{"compound": "single Ta atom on unsupported pristine monolayer hexagonal BN at 2% equibiaxial tensile strain", "system": "at the relaxed adatom position", "method": "r2SCAN+rVV10", "remark": "this method missed its lab check", "out-of-plane distance from the centre plane of the sheet [Å]": 1.90}
{"compound": "lone titanium (Ti) atom on free-standing pristine monolayer 1H-WSe₂, lattice stretched 4% in both in-plane directions", "system": "at the relaxed adatom position", "method": "r2SCAN+rVV10", "remark": "this method missed its lab check", "out-of-plane distance from the centre plane of the sheet [Å]": 3.04}
{"compound": "one S atom on free-standing graphene with a six-atom hole (one ring) whose 6 rim atoms each carry one H", "system": "where it lands", "method": "r2SCAN+rVV10", "out-of-plane distance from the sheet's midplane [Å]": 1.91, "net Bader charge of sulfur [e]": -0.08, "S magnetic moment integrated in the PAW sphere [μB]": 0.00, "minimum S(guest)–C(sheet) distance [Å]": 1.83, "max. atomic displacement (sheet) [Å]": 0.58, "total magnetic moment μ_tot (spin contribution) [μB]": 0.00}
{"compound": "one Sr atom on a free-standing 1H-MoSe₂ sheet missing one complete MoSe_6 trigonal prism", "system": "at the relaxed adatom position", "method": "r2SCAN+rVV10", "remark": "this method missed its lab check", "out-of-plane distance from the centre plane of the sheet [Å]": 1.85}
{"compound": "lone lithium (Li) atom on free-standing pristine monolayer 1H-WSe₂, lattice stretched 6% in both in-plane directions", "system": "at the first-order saddle point of the penetration path", "method": "r2SCAN+rVV10", "out-of-plane distance from the centre plane of the sheet [Å]": 0.41, "net Bader charge of Li [e]": 0.82, "Hirshfeld magnetic moment of Li [μB]": 0.03, "net spin magnetization [μB]": 1, "minimum Li–Se distance [Å]": 2.36, "minimum Li–W distance [Å]": 2.39}
{"compound": "one P atom on free-standing monolayer 1H-WSe₂ lacking two Se atoms, one from each face and as near each other as possible", "system": "atom at the site where it lands", "method": "r2SCAN+rVV10", "out-of-plane distance from the sheet's midplane [Å]": 1.46, "net Bader charge of phosphorus [e]": -0.63, "P magnetic moment integrated in the PAW sphere [μB]": 0.18, "minimum P(guest)–W(sheet) distance [Å]": 2.34, "max. atomic displacement (sheet) [Å]": 0.27, "total magnetic moment μ_tot (spin contribution) [μB]": 1}
{"compound": "lone Pb adatom on a suspended 1H-MoS₂ sheet, one layer thick, with a 21.8° tilt boundary of pentagons and heptagons with Mo-Mo bonds", "system": "at the first-order saddle point of the penetration path", "method": "r2SCAN+rVV10", "out-of-plane distance from the centre plane of the sheet [Å]": 0.00, "net Bader charge of Pb [e]": 0.49, "minimum Pb–Mo distance [Å]": 2.53, "minimum Pb–S distance [Å]": 2.60, "ΔE_def(sheet) [eV]": 3.19}
{"compound": "one Zr atom on free-standing monolayer 1T-ZrS2 with two S vacancies, one in each face and as close as they can be", "system": "at its deepest site", "method": "r2SCAN+rVV10", "out-of-plane distance from the centre plane of the sheet [Å]": 0.21, "net Bader charge of Zr [e]": 1.82, "Hirshfeld magnetic moment of Zr [μB]": 0.09, "net spin magnetization [μB]": 2, "minimum Zr–S distance [Å]": 2.46, "d(Zr-Zr)_min [Å]": 3.10}